{"compound": "2H-MoSe₂", "system": "neutral selenium on the molybdenum site, 24-atom supercell", "method": "PBE+D3(BJ)", "remark": "doubtful: the moment doesn't fit the electron count, so bands are partly filled on this k-mesh", "total spin magnetic moment of the cell [μB]": 0.603, "maximum atom-resolved spin moment [μB]": 0.192}
{"compound": "rhombohedral TiWC₂", "space_group": "R3̄m", "system": "chlorine incorporated on the carbon sublattice, 1/26 substitution", "method": "r2SCAN", "lattice constant a [Å]": 3.085, "lattice parameter c [Å]": 15.24, "mean distance between the dopant and its 6 nearest neighbours [Å]": 2.481, "relative change in volume per atom [%]": 2.697}